First-principles data

formula & space group & functional & density of states at the Fermi energy [per eV per atom] \\
\hline
Mg$_{2}$InN & Cmcm & r2SCAN & 0.11 \\
Y$_{3}$TiGa$_{12}$ & P4/mmm & r2SCAN & 0.40 \\
PtAgAu$_{2}$ & Cmmm & r2SCAN & 0.31 \\
Ni3Ga & Pm-3m & r2SCAN & 0.52 \\
La$_{3}$Cu$_{4}$Si$_{4}$ & Immm & r2SCAN & 0.39 \\
PdPt & Pmmn & r2SCAN & 1.34 \\
MgPd$_{5}$Ga$_{2}$ & I4/mmm & r2SCAN & 0.20 \\
CrNi$_{12}$Zn$_{3}$ & P4/mmm & r2SCAN & 0.78 \\
NiCo2IrSe8 & P2/m & r2SCAN & 0.23 \\
ScNi$_{3}$Al$_{2}$ & P6/mmm & r2SCAN & 0.45 \\
Ta$_{4}$RuRh$_{5}$ & P$\bar{1}$ & r2SCAN & 0.72 \\
CrMnNi$_{14}$ & P4/mmm & r2SCAN & 1.28 \\
Y$_{3}$Ni$_{4}$Zn$_{2}$ & Amm2 & r2SCAN & 0.70 \\
Sc4CoCu2Al & R-3m & r2SCAN & 0.63 \\
Ca2ScHfO6 & P21/c & r2SCAN & 0.73 \\
AgSeS & P2/m & r2SCAN & 0.44 \\